Calculated properties

- a Si dangling bond (backed by two C and one N) near the interface of nitrided SiO2 on 4H-SiC(11-20), 0.6 Å into the 4H-SiC from interface 2, total charge 0, reaction: Si• + H2O → Si-OH + H: r²SCAN+rVV10 + transition-state theory with a kT/h prefactor (remark: one path at one site in one model; the bonds that change differ from those named; an end point may not be fully relaxed; the reactants have a lower arrangement; not checked against measurements) decadic logarithm of the forward rate constant in 1/s, corrected for zero-point energy, at 125 °C 4.6, decadic logarithm of the forward rate constant in 1/s, corrected for zero-point energy, at 400 °C 8.2
- Pca2_1 Hf0.5Zr0.5O2(001) ferroelectric capacitor with RuAl(110) top and bottom electrodes in short circuit, 8 cation planes thick, ordered alloy, CsCl-type RuAl strained to fit the film, abrupt single-domain model, polarization counted from cubic fluorite, planes counted from the interface that the polarization points away from: r²SCAN+rVV10 (remark: not checked against measurements) local density of states at the Fermi energy in cation plane 1 0.062 per eV per cation, local density of states at the Fermi energy in cation plane 2 0.0030 per eV per cation, local density of states at the Fermi energy in cation plane 3 0.00022 per eV per cation, local density of states at the Fermi energy in cation plane 4 1.8e-05 per eV per cation, local density of states at the Fermi energy in cation plane 5 3.4e-05 per eV per cation, local density of states at the Fermi energy in cation plane 6 0.00042 per eV per cation
- CdI2-type HfTe2, r2SCAN-optimized geometry: r²SCAN with spin–orbit coupling (remark: without dispersion, so weakly bound layers or chains may lie too far apart; it has a gap, or nearly one, in some functional, so may be no metal; the lattice has imaginary phonons at 295 K in one or more functionals) vF (Fermi-surface average) 4.31 ×10⁵ m/s
- the reaction Ru(EtCp)(dmpd)* + H* → Ru(EtCp)* + Hdmpd* on Ru(0001), Hdmpd: 2,4-dimethyl-1,3-pentadiene, dmpd: 2,4-dimethylpentadienyl: harmonic transition-state theory on optB88-vdW//rev-vdW-DF2 (remark: the same calculation in rev-vdW-DF2 missed its lab check on barriers; an adsorbed state has a lower form, perhaps behind a barrier; the path may rise further; only an estimate, as no saddle converged) 200 °C forward rate constant per site at unit coverages, log10(k/s⁻¹) 1.3, 300 °C forward rate constant per site at unit coverages, log10(k/s⁻¹) 3.2, 400 °C forward rate constant per site at unit coverages, log10(k/s⁻¹) 4.5
- clean Mo(110), ordered monolayer of the amine C6H7N (R-NH2 → RNH2*, R = phenyl): optB88-vdW on rev-vdW-DF2 geometries (remark: not checked against measurements; a small difference, which magnifies errors) reaction energy per additional molecule as coverage goes from 3.58 to 4.09 nm⁻² (negative if favourable) 0.1 eV, reaction energy per additional molecule as coverage goes from 4.09 to 4.77 nm⁻² (negative if favourable) -1.1 eV
- P substituting for Al at the coincidence interface of Al-terminated θ-CuAl2(001) with TiN(001), area per solute 0.72 nm², supercell with 1:4 surface cells, rotation angle 0°, in-plane strains in TiN of 0.3% and 0.3%: PBEsol (remark: the same calculation in r2SCAN missed its lab check; an idealized interface, with no sites tried inside the TiN) solute-induced change in the work of separation per solute atom in the Rice-Wang model, solute on the TiN side after fracture (negative = embrittling) 0.56 eV
- adsorbed BiCl3 on bare Cu(111), undissociated, 1.14 molecules/nm²: r²SCAN+rVV10 (remark: at best metastable, as a reacted form is lower in r2SCAN+rVV10) shortest bond from adsorbate Cl to surface Cu 2.42 Å, largest change in d(Bi–Cl) from the free to the adsorbed molecule 0.118 Å
- amorphous In-Ga-Zn-O (In:Ga:Zn = 1:1:4), O atom (bonded to 2 In and 2 Zn; 3.52 Å from the defect) at interstitial H (charge -1; as a hydroxyl; nearest metals Zn at 2.2 Å, Zn at 2.7 Å, In at 2.7 Å, Zn at 2.7 Å and Zn at 2.8 Å): r2SCAN (remark: not checked against measurements; a learned potential made the glass; it may ionize in a larger cell; metals trap two of the electrons, and in HSE06 such forms are almost never as stable as charge +1; without the cell's charged background, about 0.2 eV higher per unit of positive charge; with the core hole its sign may differ) O 1s XPS binding energy shift (initial-state approximation) referenced to the mean of all O sites in the defect-free film -0.25 eV, defect-induced initial-state shift in the O 1s binding energy of the same atom -0.05 eV
- two-atom system of uncharged Sc and Nb in free space, lowest state found, referenced to the free atoms: scalar-relativistic PBE0 (remark: not checked against measurements) energy relative to the separated atoms at R = 2 Å -1.349 eV
- Zn,O-codoped wurtzite Al0.67Sc0.33N with 8.33% of the cation sites occupied by Zn and 8.33% of the anion sites by O, zero external stress, random alloy modelled by one Al28Sc16Zn4N44O4 SQS: r2SCAN (remark: not checked against measurements) a 3.286 Å, c-axis lattice constant 4.969 Å
- α-Al2O3, Br_{O} defect, each chemical potential set to the energy per atom of the pure element: HSE06 (remark: a lower state may be missing; not checked against measurements) defect formation energy at mid-gap 8.88 eV, q minimizing the formation energy E_f(q) at EF = Eg/2 above the VBM 1 e, energy of formation for net charge +3 with the electron chemical potential at the VBM 3.89 eV, energy of formation for net charge +1 with the electron chemical potential at the VBM 4.83 eV
- bare α-quartz SiO2(0001), closed by siloxane bridges, band of the symmetric C-H stretch of CH3 bonded to N (the lower in wavenumber of 2 such; 2 modes per cell) at the reacting site after the step Hf(NEtMe)4 → Hf(NEtMe)3* + NEtMe*, simulation cell of 1.4 nm²: r²SCAN+rVV10 (remark: such values missed their lab check in r2SCAN+rVV10; the product may have lower forms) intensity-weighted band centre (harmonic) 2928 1/cm, ν_anh (Morse estimate) 2790 1/cm, harmonic band position after H → D exchange 2101 1/cm
- graphite(0001), one impact of a neutral 48 eV Ar atom, incident along the normal, on a line that passes 0.08 Å from C at the top and 1.36 Å from C at the top, slab at 0 K, depths below the host's highest atom, negative above it: r²SCAN molecular dynamics (remark: one trajectory, not a mean) projectile depth position (t = 0.9 fs) -3.42 Å, projectile depth position (t = 5.1 fs) -2.77 Å, projectile depth position (t = 9.4 fs) -2.12 Å, projectile depth position (t = 14 fs) -1.48 Å, projectile depth position (t = 18.3 fs) -0.98 Å, projectile depth position (t = 20.5 fs) -0.80 Å
- wurtzite-structure AlN containing 12.5 at.% calcium and 12.5 at.% silicon relative to total cations, stress-free, Al36Ca6Si6N48 SQS supercell, one configuration, monodomain: LDA (remark: not checked against measurements) e33 1.57 C/m², e31 -0.59 C/m², e15 -0.41 C/m², effective piezoelectric stress coefficient e31,f of a clamped film -1.17 C/m²
- the reaction HCHO* → CH2* + O* on Si-terminated tetragonal WSi2(112): rev-vdW-DF2 (remark: this method missed its lab check; the surface itself rearranges) activation energy (Ea) relative to the adsorbed reactant state 0.81 eV, transition-state energy referenced to the vapor-phase reactant -1.06 eV
- 3C-SiC, V_{C}-V_{Si} pair, charge-state-specific ground-state geometry: DD-r²SCAN (remark: not checked against measurements) minimum principal component of the elastic dipole tensor for q = 0 (positive = expansive) -5.6 eV, intermediate eigenvalue of the elastic dipole tensor in charge state 0 (positive for lattice expansion) -5.6 eV, maximum eigenvalue of the elastic dipole tensor Pij for q = 0 (positive = expansive) 5.5 eV
- gas-phase reaction Mo(NtBu)2(NH2)2 → Mo(NtBu)2(NH2) + NH2: a collision-limit estimate on PBE0-D3(BJ) (remark: not checked against measurements) upper-limit estimate of log10(k∞ / s⁻¹) at T = 200 °C -19.6, upper-limit estimate of log10(k∞ / s⁻¹) at T = 300 °C -12.9, upper-limit estimate of log10(k∞ / s⁻¹) at T = 400 °C -8.3
- gas-phase dissociative electron attachment e⁻ + EtSH → CH2CH2SH⁻ (as loosely held pieces) + H, parent molecule: ethanethiol: PBE0-D3(BJ)//ωB97X-D3(BJ) (remark: not checked against measurements) thermodynamic threshold energy at 0 K 2.32 eV
- Ta (Im-3m, No. 229), Te_{Ta} defect: RPBE + defect scattering theory dρ_0/dc (c → 0) 6.73 μΩ cm per at.%
- gas-phase reaction Ti(NH2)(NMe2)3 → Ti(NMe2)3 + NH2: ωB97M-V//PBE0-D3(BJ) (remark: not checked against measurements) bond dissociation enthalpy, ΔH_298 365.7 kJ mol⁻¹, Gibbs free energy of reaction at 298 K and 1 bar 322 kJ mol⁻¹, Gibbs free energy of reaction at 500 K and 1 bar 292 kJ mol⁻¹, Gibbs free energy of reaction at 700 K and 1 bar 263 kJ mol⁻¹
- otherwise H-terminated GaN(0001) with one Al atom substituted at the nearest equivalent top-layer site not bonded to the reaction site, reaction CH3* + H* → CH4(g) (recombinative desorption) at two neighbouring top atoms (Ga-CH3 and Ga-H), 0.75 ML H coverage, 1.05 nm² surface cell: r²SCAN+rVV10 net Bader charge of the reacting H atom at the saddle point 0.08 e, net Bader charge of the reacting C atom at the saddle point -0.43 e
- dissociation of BH3(PH3) into BH2(PH3) and H in the gas phase: B2GP-PLYP-D3(BJ)//ωB97X-D3(BJ) (remark: not checked against measurements) dissociation energy at 0 K 3.84 eV
- CuAl2 (I4/mcm, No. 140), gold diffusion by exchange with a vacancy, replacing aluminum, with an aluminum-site vacancy as its partner: PBEsol on r²SCAN geometries (remark: the same calculation in r2SCAN missed its lab check; an upper bound) activation energy of diffusion at a fixed vacancy concentration 0.37 eV
- uncovered monoclinic ZrO2 (-111), ligand transfer O* + CCl4 → O-CCl3* + Cl*, which hands Cl to a top Zr atom (originally bonded to 6 O), cell area 1.33 nm²: r²SCAN+rVV10 zero-point correction to the adsorption energy before reaction 0.02 eV
- bare amorphous HfO2: r²SCAN+rVV10 (remark: one small patch, and a learned potential made the glass; a thin slab's edges, which may be those of its other face) absolute VBM position (vacuum level = 0) -7.07 eV, energy of the bottom of the conduction band, with the vacuum level as zero -2.80 eV
- NiAl (Pm-3m, No. 221), free-standing 0.61 nm thick (110) film, thickness 3 ML, temperature 300 K, current direction [001]: PBEsol on rescaled r²SCAN geometries (remark: not checked against measurements) G_ball/W (ΔEF = -0.2 eV) 7.86 G₀/nm, G_ball/W (ΔEF = -0.1 eV) 8.35 G₀/nm, G_ball/W (ΔEF = +0.1 eV) 9.87 G₀/nm, G_ball/W (ΔEF = +0.2 eV) 9.09 G₀/nm
- Cl_i defect in amorphous In-Ga-Zn oxide, cation ratio In:Ga:Zn = 10:1:1, site where the -1 charge state is a chloride anion, Cl coordinated to three In atoms at 2.68, 2.75 and 2.82 Å, EF at the conduction band edge, with respect to 1/2 Cl2: DD-PBE0 (remark: a learned potential made the glass; not checked against measurements; one site in one model) E_form, charge state -1 -0.50 eV
- Si-I, Pt_{Si}-C_{i} pair, charge +1, spin 1/2, about Cs symmetry, nucleus: Si with 4 Si at 2.34 to 2.36 Å, 3.19 Å from the atom with the most spin, mean of 2 alike: DD-PBE0 on HSE06 geometries (remark: the isotropic part lacks core polarization) ²⁹Si Fermi contact term -34.0 MHz, anisotropic ²⁹Si hyperfine constant b (A∥ = a + 2b) -4.41 MHz
- IrO2 (P4_2/mnm, No. 136), r2SCAN-optimized geometry: HSE06 + Boltzmann transport with a constant mean free path (remark: not checked against measurements) [ρ(B) − ρ(0)]/ρ(0) (orbital, B ⊥ J, mean of three axes, Bλ = 100 T nm) 0.22 %, [ρ(B) − ρ(0)]/ρ(0) (orbital, B ⊥ J, mean of three axes, Bλ = 1000 T nm) 11 %, three-axis-averaged longitudinal orbital magnetoresistance at Bλ = 100 T·nm 0.11 %, three-axis-averaged longitudinal orbital magnetoresistance at Bλ = 1000 T·nm 6.0 %
- fluorite-type AuGa2, r2SCAN-optimized geometry: r²SCAN with spin–orbit coupling + Boltzmann transport with a constant relaxation time (remark: the same calculation in r2SCAN missed its lab check on Hall coefficients for a constant mean free path) ordinary Hall coefficient for ωcτ ≪ 1 at 295 K (RH < 0 for electrons) 1.22 ×10⁻¹⁰ m³/C
- gas-phase dissociation Al(nPr)Cl → AlCl + nPr: PBE0-D3(BJ)//ωB97X-D3(BJ) (remark: not checked against measurements) dissociation energy at 0 K 1.37 eV
- amorphous In-Ga-Zn-O (In:Ga:Zn = 1:3:2), H on metal at an O vacancy holding two H (charge +2): LAK on r²SCAN geometries (remark: such values missed their lab check, which had only other elements; a learned potential made the glass; some sites include a lasting rearrangement of the glass) mean abs(C_Q) for ²H over 6 sites 0.071 MHz, lower end of the range of ²H C_Q magnitudes at 6 sites 0.032 MHz, largest absolute ²H quadrupole coupling constant C_Q among 6 sites 0.108 MHz, variability (1 SD) in the magnitude of the ²H QCC (C_Q) across 6 sites 0.026 MHz